Simulation summary

| Formula | Space group | System | Theory | Remark | Mean phonon thermal conductivity at room temperature from Boltzmann transport with the HSE06 hybrid functional [W/m-K] | Lowest principal lattice thermal conductivity (LTC) at room temperature from an HSE06 phonon BTE calculation [W/m-K] | Anisotropy factor κ$_{lat}$(max)/κ$_{lat}$(min) at room temperature from the BTE with the HSE06 hybrid functional |
|---|---|---|---|---|---|---|---|
| monoclinic TiV$_{2}$O$_{6}$ | Cm | temperature: 300 | Boltzmann equation in the hybrid HSE06 | without scattering by spins | 8.24 | 5.75 | 1.72 |
| monoclinic Ni$_{2}$Mn$_{3}$O$_{8}$ | C2/m | temperature: 300 | Boltzmann equation in the hybrid HSE06 | without scattering by spins | 25.74 | 16.19 | 1.95 |